1. Ru₂CuAl in P4mm, #99: PET-MAD-S 1.6 (machine-learned potential) softest optical mode frequency at q = 0 (negative if unstable) 166.0 cm^-1
2. PbZn₃Se₂Te₂ in Amm2, #38, constrained to the PbCd₃Se₂Te₂ lattice: PBEsol softest optical mode frequency at q = 0 (negative if unstable) -44.11 cm^-1
3. CaLaIn₄ in Imm2, #44, -3% axial strain along [100] at fixed cross-section: PET-MAD-S 1.6 (machine-learned potential) softest optical mode frequency at q = 0 (negative if unstable) 58.29 cm^-1
4. LaCuSeTe in R3̄m, #166: PBEsol softest optical mode frequency at q = 0 (negative if unstable) 38.34 cm^-1
5. Ti₅Ni₃ in P4/mmm, #123: HSE06 softest optical mode frequency at q = 0 (negative if unstable) 69.00 cm^-1
6. TiSiSb in P4/nmm, #129: PBEsol softest optical mode frequency at q = 0 (negative if unstable) 122.0 cm^-1, phonon-limited basal-plane resistivity at 300 K 16.13 micro-ohm cm, c-axis ρe-ph at 300 K 48.14 micro-ohm cm, λe-ph 0.284, electron MFP at 300 K 8.287 nm
7. IrAg2CuAl4 in P3m1, +1.6% uniaxial strain along [11-20], other dimensions held: PET-MAD-S 1.6 (machine-learned potential) softest optical mode frequency at q = 0 (negative if unstable) 40.30 cm^-1
8. Nb₇Pt in P4/mmm, #123: r2SCAN softest optical mode frequency at q = 0 (negative if unstable) 98.79 cm^-1
9. Sc₂Te in I4/mmm, #139: HISS softest optical mode frequency at q = 0 (negative if unstable) 92.38 cm^-1
10. Sr3TiAl2O9 in P-3m1, -0.5% biaxial strain in the (0001) plane: PBEsol softest optical mode frequency at q = 0 (negative if unstable) 126.1 cm^-1
11. NiCuTe in F4̄3m, #216, at a pressure of 10 GPa: HSE06 softest optical mode frequency at q = 0 (negative if unstable) 143.0 cm^-1
12. InGa2SbAs4 in Pmm2: PBEsol softest optical mode frequency at q = 0 (negative if unstable) -30.52 cm^-1
13. Ti₈Mo₂NiPt in I4/mmm, #139, -0.75% equibiaxial strain in (100): EAM (force field) softest optical mode frequency at q = 0 (negative if unstable) 57.33 cm^-1
14. Al2P in P-3m1: PBEsol softest optical mode frequency at q = 0 (negative if unstable) 108.2 cm^-1
15. MgBe₂ZnS₄ in P4̄2m, #111: r2SCAN softest optical mode frequency at q = 0 (negative if unstable) 120.2 cm^-1
16. MgZn₃S₃Se in Amm2, #38, -3% biaxial (001) strain at constant perpendicular cell length: PBEsol softest optical mode frequency at q = 0 (negative if unstable) 53.84 cm^-1, mean high-frequency relative permittivity 5.853, directionally averaged long-wavelength refractive index 2.419
17. MgBi2O6 in P42/mnm: r2SCAN softest optical mode frequency at q = 0 (negative if unstable) 65.24 cm^-1
18. CdZn2Te3 in P3m1: LDA softest optical mode frequency at q = 0 (negative if unstable) 31.12 cm^-1
19. FeCo₄Ga₃ in P4/mmm, #123: PBEsol softest optical mode frequency at q = 0 (negative if unstable) 102.8 cm^-1
20. Mg₄Zn₄S₇Se in P3m1, #156: PBEsol softest optical mode frequency at q = 0 (negative if unstable) 24.56 cm^-1, mean high-frequency relative permittivity 5.176, directionally averaged lattice thermal conductivity κL at 300 K 9.480 W/(m·K), κph(300 K) perpendicular to the c axis 11.57 W/(m·K), c-axis phonon thermal conductivity κph at T = 300 K 5.301 W/(m·K), orientation-averaged phonon thermal conductivity at 300 K for isotopically pure material 9.882 W/(m·K)
21. Ca₂HgSi in Fm3̄m, #225: PBEsol softest optical mode frequency at q = 0 (negative if unstable) 87.84 cm^-1
22. Cd₃Zn₃SeTe₅ in P3m1, #156, uniaxial strain ∥ [0001]: +3%: PET-MAD-S 1.6+D3(BJ) (machine-learned potential) softest optical mode frequency at q = 0 (negative if unstable) 21.23 cm^-1
23. RuIr₅ in Cmmm, #65, +3% biaxial (001) strain at constant perpendicular cell length: r2SCAN softest optical mode frequency at q = 0 (negative if unstable) 95.48 cm^-1
24. Mg₄SSe₂Te in R3m, #160: PBEsol softest optical mode frequency at q = 0 (negative if unstable) 31.60 cm^-1, mean high-frequency relative permittivity 4.924, directionally averaged long-wavelength refractive index 2.219